First-principles data

Crystal & Space group & Method & Elastic Debye temperature [K] \\
\hline
trigonal SrCa2O3 & P-3m1 & LDA & 580.4 \\
monoclinic Ag3SiF7 & Cm & PBEsol & 184.2 \\
monoclinic ordered Ga0.25Al0.75P0.5Sb0.5 & Cm & PET-OMat-S (machine-learned potential) & 350.1 \\
monoclinic MgHg2Zn3S6 & Cm & PBEsol & 254.6 \\
trigonal scandium oxysulphide & P-3m1 & PBEsol & 632.2 \\
tetragonal potassium metaborate & I-42d & PBEsol & 658.0 \\
rhombohedral Rb3Ag3Sb2 & R-3m & PBEsol & 136.5 \\
monoclinic ordered Cs0.4Na0.6H & C2/m & PBEsol & 229.0 \\
tetragonal BaMgAsBr & P4/nmm & PBEsol & 214.0 \\
triclinic Zn4Hf3SnO12 & P-1 & PBEsol & 478.9 \\
SrScZn4 & Pmmm & HSE06 & 271.2 \\
Ti2IrGe5 & C222 & PBEsol & 345.3 \\
Mn2As5P3 & P1 & SevenNet-l3i5 (machine-learned potential) & 330.3 \\
H-lanthanum orthoborate & - & r²SCAN & 424.2 \\
orthorhombic Nb5Cu & Cmmm & PBEsol & 327.0 \\
ZnSiN2 & R-3m & PBEsol & 749.6 \\
SrAg2Se2 & P-3m1 & vdW-DF2 & 169.4 \\
orthorhombic ordered In0.8Ga0.2As & Imm2 & PBEsol & 252.3 \\
trigonal MgPbSe2 & P-3m1 & PBEsol & 241.6 \\
hexagonal BaPdO3 & P6322 & PBEsol & 319.3 \\
Ta2Mo3 & Fmmm & PBEsol & 357.6 \\
orthorhombic Pd4Al3 & Immm & PET-OMAD-S (machine-learned potential) & 319.9 \\
tetragonal Sc2RhAu & P4/mmm & PBEsol & 267.3 \\
tetragonal BeLi2SnS4 & I-4 & PBEsol & 339.6 \\
monoclinic RbTlHgS2 & P2/c & PET-OMAD-S (machine-learned potential) & 91.92 \\
orthorhombic MgPb4Se5 & Immm & PET-MAD-S 1.6 (machine-learned potential) & 187.7 \\
orthorhombic ordered In0.2Ga0.4Al0.4P & Imm2 & GFN1-xTB (tight binding) & 377.0 \\
tetragonal RePt3 & I4/mmm & HSE06 & 363.6 \\
tetragonal ordered Sr1.5Ca0.5HgGe & P-4m2 & MACE-MPA-0 (machine-learned potential) & 210.5 \\
tetragonal MgAg2Cu & I4/mmm & PBEsol & 270.9 \\
hexagonal NbRuSi & P-6m2 & PBEsol & 457.1 \\
Hf2Ir & I4/mmm & PBEsol & 241.3 \\